Within MACE-MPA-0 (machine-learned potential), ordered Ti<sub>0.5</sub>Hf<sub>0.5</sub>Zn<sub>2</sub> (F-43m, cubic) is found to have a lowest optical phonon at the zone centre (negative if imaginary) of 93.21 cm⁻¹.
HgCaO<sub>2</sub> (P6<sub>3</sub>/mmc, hexagonal) was studied in GGA-PBEsol, where its elastic constant C33 equals 257.1 GPa, its elastic constant C44 equals 3.33 GPa and its Poisson's ratio (Hill average) equals 0.395.